Simulation summary

r²SCAN with semicore states predicts that a Zn atom (bonded to 4 O at 1.93 to 2.14 Å) in a-InZnO (In:Zn = 1:5) (sample 5, generated by quenching, no defect introduced) (remark: such values missed their lab check; a learned potential made the glass) has a ⁶⁷Zn C_Q of 31.8 MHz.

r2SCAN predicts that a Zn atom (bonded to 4 O; 3.63 Å from the defect) at an O vacancy holding two H (charge +2; as one H on metal and a hydroxyl; the missing O was bonded to 2 Ga and 1 Zn; nearest metals Ga at 1.9 Å, Ga at 1.9 Å, Ga at 2.9 Å, Zn at 3.0 Å and Zn at 3.3 Å) in amorphous Ga-Zn oxide (Ga:Zn = 1:2) (remark: such values missed their lab check; a learned potential made the glass) has a ⁶⁷Zn C_Q of 31.2 MHz and an EFG asymmetry parameter η of 0.74.